Compound; Space group; System; Theory; Remark; Result
NiAu4; I4/m; -; r2SCAN meta-GGA; -; cell volume per atom 16.2 Å³ per atom
Ca3MnNiO6; R-3c; neutral Mn vacancy, 44-atom cell; r2SCAN meta-GGA; not the ground state; "total spin magnetic moment of the cell 21 Bohr magnetons; largest on-site spin moment 2.574 Bohr magnetons"
Ca2AgAl7; P-4m2; Li substituting for Ag, 1 in 4; r2SCAN meta-GGA; -; substitutional energy 0.27 eV
Cu2HgS4Si; I-42m, tetragonal; -; DFT-LDA; -; ΔHf -0.53 eV atom⁻¹
Pb3S3Se2Sn2; I4mm, tetragonal; (110) slab, 8.9 Å slab; r2SCAN meta-GGA; -; ionisation energy 4.33 eV
MgLaPt; P4/nmm; (100) surface, 10.5 Å film; DFT (PBEsol); -; surface energy γ 1.00 J m-2
Cu2Mg4Y; R-3m, rhombohedral; (10-11) slab, 4.1 Å slab; HSE06 hybrid DFT; -; mean density of states in a window of roughly ±0.2 eV centred on EF 0.552 states/eV per atom
B19 WIr; Pmma; (001) surface, 14.4 Å film; DFT-LDA; -; mean density of states in a window of roughly ±0.2 eV centred on EF 0.805 states/eV per atom
Ba2Au3Sn4Bi; P-4m2; -; r2SCAN meta-GGA; -; mean density of states in a window of roughly ±0.4 eV centred on EF 0.355 states/eV per atom
InSrZn2; R3m, rhombohedral; (11-20) slab, 4.4 Å slab; HSE06 hybrid DFT; -; mean density of states in a window of roughly ±0.2 eV centred on EF 0.750 states/eV per atom
S2SnSr; Pmn21, orthorhombic; (100) slab, 4.1 Å slab; HSE06 hybrid DFT; -; theoretical Eg (direct) 2.729 eV
Cs2AgAuCl2Br4; I4/mmm; -; r2SCAN+D3(BJ)+SOC; -; directionally averaged hole effective mass (harmonic mean) 0.414 m_0